{"formula": "MgGa2SnN4", "sg": "Pc", "xc": "an optimally tuned hybrid with spin-orbit coupling", "calculated band gap E_g [eV]": 2.80}
{"formula": "Cu2B2TeSe3", "sg": "C2", "xc": "HSE06", "calculated band gap E_g [eV]": 2.06}